When orthorhombic Au3Zn2 in Fdd2 is calculated with r2SCAN meta-GGA, the unscreened plasma energy of free electrons is 6.45 eV, the least unscreened plasma energy over polarisations is 6.14 eV, the plasmonic quality −ε1/ε2 at 633 nm is 0.56, the sunlight absorbed by an opaque piece is 28 %, the daylight through a 10 nm film is 18 % and the width of hyperbolic range is 0.00 eV.
When tetragonal Ru2AlSi in P4/mmm is calculated with r2SCAN meta-GGA, the unscreened plasma energy of free electrons is 6.65 eV, the lowest plasmon is 1.71 eV, the width of clear window above plasmon is 0.00 eV, the sunlight absorbed by an opaque piece is 43 %, the daylight through a 10 nm film is 50 % and the width of hyperbolic range is 0.00 eV.
When tetragonal Mg2InSn2 in P4/mbm is calculated with r2SCAN meta-GGA, the unscreened plasma energy of free electrons is 6.03 eV, the least unscreened plasma energy over polarisations is 4.50 eV, the lowest plasmon is 12.21 eV, the plasmonic quality −ε1/ε2 at 633 nm is 0.74, the sunlight absorbed by an opaque piece is 23 % and the daylight through a 10 nm film is 11 %.
When monoclinic Nb2RuTe4 in C2/m is calculated with r2SCAN meta-GGA, the unscreened plasma energy of free electrons is 2.16 eV, the least unscreened plasma energy over polarisations is 2.01 eV, the lowest plasmon is 19.38 eV, the sunlight absorbed by an opaque piece is 54 %, the daylight through a 10 nm film is 28 % and the width of hyperbolic range is 0.00 eV.
We ran r2SCAN meta-GGA on cubic HfNiRhGa in F-43m and found that its unscreened plasma energy of free electrons is 2.50 eV, its least unscreened plasma energy over polarisations is 2.35 eV, its lowest plasmon is 14.81 eV, its sunlight absorbed by an opaque piece is 49 %, its daylight through a 10 nm film is 35 % and its mean interband ε2 from 800 to 2500 nm is 37.
When Sc4Rh2Ag in R-3m is calculated with r2SCAN meta-GGA, the unscreened plasma energy of free electrons is 3.93 eV, the least unscreened plasma energy over polarisations is 3.83 eV, the lowest plasmon is 10.79 eV, the plasmonic quality −ε1/ε2 at 633 nm is 0.27, the sunlight absorbed by an opaque piece is 47 % and the daylight through a 10 nm film is 37 %.
When NbPd2Pt4 in C2/m is calculated with r2SCAN meta-GGA, the unscreened plasma energy of free electrons is 3.64 eV, the least unscreened plasma energy over polarisations is 3.06 eV, the plasmonic quality −ε1/ε2 at 633 nm is 0.07, the sunlight absorbed by an opaque piece is 33 %, the daylight through a 10 nm film is 12 % and the width of hyperbolic range is 0.00 eV.
We ran r2SCAN meta-GGA on hexagonal HfZrBiAs in P6_3mc and found that its unscreened plasma energy of free electrons is 2.37 eV, its least unscreened plasma energy over polarisations is 2.14 eV, its lowest plasmon is 17.54 eV, its sunlight absorbed by an opaque piece is 48 %, its daylight through a 10 nm film is 27 % and its width of hyperbolic range is 0.00 eV.